DFT results

HfZrNbN3 (010) surface (Imm2, No. 44), 9.0 Å thick film / GGA-PBE (remark: doubtful) / electronic DOS in a window of about ±0.2 eV centered on the Fermi energy 0.401 states/eV per atom
PdPtSTe (R3m, No. 160), 2D sheet, number of layers: 4 / rev-vdW-DF2 / electronic DOS in a window of about ±0.2 eV centered on the Fermi energy 0.573 states/eV per atom
GeC3 (100) surface (Imm2, No. 44), 5.7 Å thick film / GGA-PBE / electronic DOS in a window of about ±0.2 eV centered on the Fermi energy 0.184 states/eV per atom
Ta3CN2 (Amm2), (010) surface, 9.2 Å film / WC / electronic DOS in a window of about ±0.2 eV centered on the Fermi energy 0.494 states/eV per atom
ScGa (Pm-3m, No. 221) / DFT-LDA / electronic DOS in a window of about ±0.2 eV centered on the Fermi energy 0.474 states/eV per atom / ⟨vF⟩ 3.935 10⁵ m/s
B2 MgSc (Pm-3m, No. 221) / r²SCAN / electronic DOS in a window of about ±0.2 eV centered on the Fermi energy 1.069 states/eV per atom / ⟨vF⟩ 3.614 10⁵ m/s
Nb2AsP (Imm2), (010) surface, 5.1 Å film / PW91 / electronic DOS in a window of about ±0.2 eV centered on the Fermi energy 0.938 states/eV per atom
ZnAg3 (P63/mmc, No. 194) / DFT-LDA / electronic DOS in a window of about ±0.2 eV centered on the Fermi energy 0.261 states/eV per atom
RuNi2Si6 (110) surface (Immm, No. 71), 6.3 Å thick film / RPBE / electronic DOS in a window of about ±0.2 eV centered on the Fermi energy 0.336 states/eV per atom
Ta2WSi6 (001) surface (C222, No. 21), 6.5 Å thick film / GGA-PBE / electronic DOS in a window of about ±0.2 eV centered on the Fermi energy 0.771 states/eV per atom
Ru2Pt (001) surface (Immm, No. 71), 12.2 Å thick film / GGA-PBEsol / electronic DOS in a window of about ±0.2 eV centered on the Fermi energy 1.377 states/eV per atom
face-centered cubic gold (111) surface, 9.4 Å thick film / GGA-PBEsol / electronic DOS in a window of about ±0.2 eV centered on the Fermi energy 0.306 states/eV per atom
HfNbO4 (001) surface (I41/a, No. 88), 5.2 Å thick film / GGA-PBE / electronic DOS in a window of about ±0.2 eV centered on the Fermi energy 0.824 states/eV per atom
TaWMo (Fmm2), (010) surface, 4.5 Å film / GGA-PBEsol / electronic DOS in a window of about ±0.2 eV centered on the Fermi energy 1.117 states/eV per atom
MoIrCuAl6 (100) surface (I4mm, No. 107), 8.0 Å thick film / DFT-LDA / electronic DOS in a window of about ±0.2 eV centered on the Fermi energy 0.495 states/eV per atom
Pt2Ni3Cu (P2/m, No. 10) / DFT-LDA / electronic DOS in a window of about ±0.2 eV centered on the Fermi energy 1.560 states/eV per atom
titanium (Ti), (0001) surface slab, t ≈ 12 Å, outermost Ti atoms replaced with Cu / PBEsol+SOC (remark: doubtful) / electronic DOS in a window of about ±0.2 eV centered on the Fermi energy 0.585 states/eV per atom
CsY, (10-10) surface slab, t ≈ 8 Å, outermost Cs atoms replaced with K / DFT-LDA / electronic DOS in a window of about ±0.2 eV centered on the Fermi energy 1.581 states/eV per atom
Ti3MoN2 (Imm2), (010) surface, 8.3 Å film / r²SCAN / electronic DOS in a window of about ±0.2 eV centered on the Fermi energy 0.807 states/eV per atom
WMoSi4 (Cmmm) / GGA-PBEsol / electronic DOS in a window of about ±0.2 eV centered on the Fermi energy 0.084 states/eV per atom
titanium(II) sulfide (TiS) (P-6m2, No. 187), (11-20) slab, 8.0 Å thick film / PW91 / electronic DOS in a window of about ±0.2 eV centered on the Fermi energy 0.900 states/eV per atom
LiCuPb (P63/mmc), (11-20) surface, 4.7 Å film / GGA-PBE / electronic DOS in a window of about ±0.2 eV centered on the Fermi energy 0.561 states/eV per atom
RuWO5 (Amm2), (010) surface, 9.8 Å film / GGA-PBEsol / electronic DOS in a window of about ±0.2 eV centered on the Fermi energy 0.301 states/eV per atom
full-Heusler VCo2Sn (110) surface, 4.2 Å thick film / GGA-PBEsol / electronic DOS in a window of about ±0.2 eV centered on the Fermi energy 1.316 states/eV per atom / largest local spin magnetic moment μ_spin 0.146 μ_B / DOS spin polarization near EF -3.21 %
Ni2SSe (P-6m2), (11-20) surface, 5.4 Å film / GGA-PBE / electronic DOS in a window of about ±0.2 eV centered on the Fermi energy 0.787 states/eV per atom
ordered Cd0.5Zn0.5 (11-20) surface (P-6m2, No. 187), 5.8 Å thick film / revPBE / electronic DOS in a window of about ±0.2 eV centered on the Fermi energy 0.442 states/eV per atom
WC-type niobium mononitride (11-20) surface (P-6m2, No. 187), 7.3 Å thick film / r²SCAN / electronic DOS in a window of about ±0.2 eV centered on the Fermi energy 0.494 states/eV per atom
PtNiGeSi (010) surface (P21/m, No. 11), 5.3 Å thick film / GGA-PBEsol / electronic DOS in a window of about ±0.2 eV centered on the Fermi energy 0.554 states/eV per atom
4H-niobium diselenide (P-6m2, No. 187), 2D sheet, number of layers: 5 / GGA-PBEsol / electronic DOS in a window of about ±0.2 eV centered on the Fermi energy 0.846 states/eV per atom
HfW (Cmmm), (100) surface, 10.0 Å film / DFT-LDA / electronic DOS in a window of about ±0.2 eV centered on the Fermi energy 1.374 states/eV per atom
molybdenum (Mo), (110) surface slab, film thickness ~9 Å / PW91 / electronic DOS in a window of about ±0.2 eV centered on the Fermi energy 0.974 states/eV per atom
ordered Zr0.5Ti0.5N (R-3m, No. 166) / optB88-vdW / electronic DOS in a window of about ±0.2 eV centered on the Fermi energy 0.408 states/eV per atom